Simulation summary

hydroxyl-covered wurtzite-type ZnO(0001) bearing 5.6 bridge-bonded OH groups per square nanometer, Sn atom (in C4H13N2OSn; bonded to 2 N and O, and to 2 O of the surface) of the adsorbed product of the step O-Sn(NMe2)3* + H2O → O-Sn(NMe2)2(OH)* + HNMe2 (earlier: Sn(NMe2)4 binds at O-H and loses NMe2 as HNMe2), adsorbate coverage of 0.92 per nm² by r2SCAN ΔSCF on r2SCAN+rVV10 geometries (remark: not checked against measurements; the slab has an unscreened polarization field; the product may have lower forms) → chemical shift of the Sn 3d5/2 binding energy relative to Sn bonded to 4 N in gaseous Sn(NMe2)4 -2.19 eV, initial-state part of the Sn 3d5/2 shift (relative to Sn bonded to 4 N in gaseous Sn(NMe2)4) -1.26 eV, final-state (screening) part of the Sn 3d5/2 shift (relative to Sn bonded to 4 N in gaseous Sn(NMe2)4) -0.93 eV
bare (110)-oriented surface of rutile-structured SnO₂, surface Sn atom (bonded to 5 O, and to O of the adsorbate; 1.5 Å below the adsorbate-free surface's top heavy atom; one of 2 alike) beside reacted HCOOH (split into CHO2 (on Sn) and H (on O)), adsorbate coverage of 0.78 per nm² by r2SCAN ΔSCF on r2SCAN+rVV10 geometries (remark: its lab check passed, but had no case like this; other products may be lower) → Sn 3d5/2 relative binding energy (substrate line set to zero) 0.37 eV, Sn 3d5/2 CLS in the initial-state approximation, relative to the substrate peak 0.20 eV, Sn 3d5/2 XPS shift due to final-state effects, measured from the substrate's own peak 0.17 eV